Simulation summary

Hf2TiS6 [C2/m, #12], freestanding sheet, thickness 1 layer; rev-vdW-DF2; conduction band minimum below the vacuum level: 5.75 eV
Ge2CO2 [I-4m2, #119], freestanding sheet, thickness 1 layer; PBE0@PBE; conduction band minimum below the vacuum level: 4.89 eV
GaAl2P3 [P3m1], (11-20) surface, 7.7 Å film; WC; conduction band minimum below the vacuum level: 4.40 eV
BiSeCl (bismuth selenochloride) [Pnma, #62], (001) surface plane, 7.5 Å thin film; PBE+D4; conduction band minimum below the vacuum level: 4.09 eV
GeBi2Te4 [R-3m, #166], freestanding sheet, 2 layers thick; SCAN; conduction band minimum below the vacuum level: 4.22 eV
TeSe [C2], (100) surface, 22.3 Å film; PBE; conduction band minimum below the vacuum level: 4.64 eV
zinc-blende aluminum arsenide, (110) surface plane, 4.1 Å thin film; HSE06; conduction band minimum below the vacuum level: 3.47 eV [experimental value: AlAs (F-43m): electron affinity = 3.5 eV (300 K)]
InGaNAs, slab cut parallel to the (11-20) plane, thickness t ≈ 7 Å (ordered-cell indices), Sb substitution at the outermost As sites; HSE06; conduction band minimum below the vacuum level: 4.32 eV
fergusonite yttrium niobate [C2/c, #15], (110) surface plane, 9.6 Å thin film; HSE06@PBE; conduction band minimum below the vacuum level: 1.19 eV
ZnSnO3 (zinc metastannate) [C2/m, #12], (001) surface plane, 5.9 Å thin film; PBE+U; conduction band minimum below the vacuum level: 5.54 eV
InGaAlAs3 [P3m1, #156], (11-20) surface plane, 6.2 Å thin film; HSE06; conduction band minimum below the vacuum level: 4.51 eV
GeSb2Se2Te2 [R3m, #160], freestanding sheet, thickness 1 layer; LDA (remark: doubtful); conduction band minimum below the vacuum level: 4.69 eV
MgTe3 [P-421m], (100) surface, 3.9 Å film; r²SCAN; conduction band minimum below the vacuum level: 3.69 eV
HfO2 [C2/m], (100) surface, 18.9 Å film; PBE0@PBE; conduction band minimum below the vacuum level: 1.36 eV [experimental value: HfO2 (phase not stated): electron affinity = 2.5 eV]
InGaAsSb [R3m, #160], (11-20) surface plane, 8.6 Å thin film; PW91; conduction band minimum below the vacuum level: 3.99 eV
wurtzite gallium phosphide, (11-20) surface plane, 7.7 Å thin film; rSCAN; conduction band minimum below the vacuum level: 3.85 eV [experimental value: GaP (cubic, F-43m): electron affinity = 3.8 eV]
ZnPTe3 [C2/m, #12], freestanding sheet, 2 layers thick; optB88-vdW; conduction band minimum below the vacuum level: 4.70 eV
HfZrSeSO4, freestanding sheet; PBE (remark: doubtful); conduction band minimum below the vacuum level: 4.27 eV
cubic indium nitride, (110) surface plane, 7.1 Å thin film; optB88-vdW; conduction band minimum below the vacuum level: 4.73 eV [experimental value: InN (P63mc): electron affinity = 5.8 eV (approximate value)]
alpha-tin monosulfide, (110) surface plane, 5.7 Å thin film; PBE0@PBE; conduction band minimum below the vacuum level: 3.92 eV [experimental value: SnS (Pnma): electron affinity = 3.65 eV (single crystal, 300 K, XPS and IPES)]
Cd2ZnSTe2 [P3m1, #156], (11-20) surface plane, 6.5 Å thin film; HSE06@PBE; conduction band minimum below the vacuum level: 3.51 eV
AsSbSe2Te [R3m], sheet, 1 layer; PBE+D3 (remark: doubtful); conduction band minimum below the vacuum level: 4.62 eV
Ge3Si [P3m1, #156], (11-20) surface plane, film thickness: 6.0 Å, termination: H; PBE; conduction band minimum below the vacuum level: 3.14 eV
AlB3P4 [C2/m, #12], freestanding sheet, 2 layers thick; rVV10; conduction band minimum below the vacuum level: 4.98 eV